## As4MgRu6 (P-6m2, no. 187)
r²SCAN results
G: 82.4 GPa
tensile modulus: 219 GPa
Poisson coefficient: 0.33
volumetric mass density: 9.36 g cm⁻³
bulk modulus (K): 211 GPa
A^U: 0.18

## C9H17NO4 (P2_1, no. 4)
r2SCAN+rVV10 results
G: 8.3 GPa
tensile modulus: 20.8 GPa
Poisson coefficient: 0.25
volumetric mass density: 1.42 g cm⁻³
bulk modulus (K): 13.7 GPa
A^U: 1.5

## Ni2Pd3Ti (Cmmm, no. 65)
r²SCAN results
G: 79.7 GPa
tensile modulus: 210 GPa
Poisson coefficient: 0.31
volumetric mass density: 9.97 g cm⁻³
bulk modulus (K): 189 GPa
A^U: 0.61

## MgNi2 (Fd-3m)
r²SCAN results
G: 71.5 GPa
tensile modulus: 183 GPa
Poisson coefficient: 0.28
volumetric mass density: 6.14 g cm⁻³
bulk modulus (K): 139 GPa
A^U: 0.18